V2SeS3H2 in Pm | optB88-vdW | volume 14.0 Å³ per atom
titanium tritelluride (TiTe3) in P21/m | rVV10 | volume 28.4 Å³ per atom
Pt6Ni2Al in C2/m | PET-OMat-S (machine-learned potential) | volume 14.4 Å³ per atom
RuPt4Pd3 in I4/mmm | DFT-PBEsol | volume 14.6 Å³ per atom